{"formula": "Zr2RuGe2", "sg": "P4/mbm", "case": "+1% uniaxial strain along [110]", "xc": "r2SCAN", "calculated band gap [eV]": 0.00}
{"formula": "CaIn2BaCl6", "sg": "R3", "xc": "r2SCAN", "volume [Å³ per atom]": 33.7}